Simulation summary

Within r²SCAN and r²SCAN+rVV10, the thallium samarium telluride TlSmTe2 [R-3m] is found to have a static relative permittivity of 20.5.
Within r²SCAN+U and HSE06, Ba3Mn2PtO9 [R-3m] is found to have a static relative permittivity of 19.9.
Within r²SCAN+U and HSE06, the sodium manganese oxide Na6MnO4 [P63mc] is found to have a static relative permittivity of 9.0.
Within r²SCAN+U and HSE06, Na2Mn(SO4)2·4H2O [P21/c] is found to have a static relative permittivity of 6.1.
the strontium titanium oxide SrTi2O5 [C2] was studied in r2SCAN, where its static relative permittivity equals 40.1.
the sodium cobalt oxide Na3CoO3 [P-1] was studied in r²SCAN+U and HSE06, where its static relative permittivity equals 7.2.
CaC4O4 [I41/amd] was studied in r2SCAN, where its static relative permittivity equals 7.0.
Within r2SCAN, Sr3Y2Ge3O12 [Ia-3d] is found to have a static relative permittivity of 10.5.